MS1 gives Mg$_3$Au$_2$In$_2$Ge$_2$ (No. 8) a N(E) within ~0.4 eV of E$_F$ of 0.307 states/eV per atom. r2SCAN predicts that a mercury-on-thallium substitution in RbTlIn$_2$I$_4$ (No. 10) (site fraction 1/4) has a ΔE$_{sub}$ of 1.62 eV. r2SCAN predicts that a ruthenium-on-silicon substitution (site 1 of 3) in beta′-Mg$_9$Si$_5$ (site fraction 1/10) has a ΔE$_{sub}$ of 1.95 eV. r²SCAN+rVV10 gives a neutral germanium monovacancy (site 2 of 9) in Ge$_9$Si$_2$C (No. 156) (supercell size: 48 atoms) a N(E) within ~0.4 eV of E$_F$ of 0.145 states/eV per atom.